DFT results

At the harmonic transition-state theory on rev-vdW-DF2 level, TiI₄(a) → TiI₃(a) + I(a) on the Si-terminated (111) face of TiSi₂, Strukturbericht C54 (remark: this method missed its lab check on barriers; the saddle has no imaginary mode on a rigid slab; the saddle is mainly another motion than the bond's breaking) shows a log10 of the forward rate constant in s⁻¹ (200 °C) of 11.9, a log10 of the forward rate constant in s⁻¹ (300 °C) of 12.0, a log10 of the forward rate constant in s⁻¹ (400 °C) of 12.0, a log10 of the backward rate constant in s⁻¹ (300 °C, per site at unit coverages) of 5.5 and a log10 of the reaction probability per collision from the gas (300 °C) of 0.0.

According to r2SCAN+rVV10, polar orthorhombic (Pca21) HfO2 with Al on 12.5% of the cation sites, Ge on 6.25% of the cation sites and compensating vacancies on 3.12% of the O sites (stress-free, one quasi-random Hf26Al4Ge2O62 cell, single domain, axis 1 the long one and 3 along the polarization as counted from fluorite) (remark: not checked against measurements; the polar phase is strongly distorted) has an elastic constant C44 of 58 GPa, an elastic constant C55 of 34 GPa and an elastic constant C66 of 76 GPa.